Calculated properties

At the DD-r²SCAN level, interstitial Rh in monoclinic HfO2 (P21/c) (net spin 0 μB at charge +3 and 1 μB at charge +2) (remark: a lower electronic state was found; such values missed their lab check) shows an E_rel (q = +3, from the q = +2 geometry) of 1.70 eV, a Huang–Rhys S of the final charge state +3 after a vertical transition at the geometry of charge state +2 of 44, an effective harmonic phonon energy of the q = +3 potential energy curve in the +3/+2 configuration coordinate diagram of 35 meV, an E_rel (q = +2, from the q = +3 geometry) of 2.29 eV, a Huang–Rhys S of the final charge state +2 after a vertical transition at the geometry of charge state +3 of 59 and an effective harmonic phonon energy of the q = +2 potential energy curve in the +3/+2 configuration coordinate diagram of 36 meV.
According to HISS, a vacancy–vacancy defect pair (V_{O}–V_{Si}) in α-quartz SiO2 (#154) (total spin moment of 0 μB in the +2 charge state and 1 μB in the +1 charge state, with a metastable structure in the +2 charge state) (remark: a lower electronic state was found; it has rearranged away from the named sites; one charge is never the lowest (negative U); an unsure charge correction; such values missed their lab check) has an E_rel (q = +1, from the q = +2 geometry) of 4.09 eV.